Simulation summary

r²SCAN+D4 predicts that Bi2SeS2 (R-3m, no. 166) has an E_exfol of 15.0 meV/Å^2 and an E_exf (no vdW term) of 3.65 meV/Å^2.

r2SCAN predicts that the (211) surface of V4Cu3O12 (Im-3, no. 204) has a ΔE_ads of undissociated H2 at the r²SCAN level of -0.27 eV.

LDA predicts that Ru7B3 (P63mc) has a total magnetic moment per atom of 0.0 μ_B/atom.

G0W0@r²SCAN gives NbLa3O4Br6 (P6_3/m, no. 176) a calculated Eg^QP (G₀W₀) of 4.47 eV.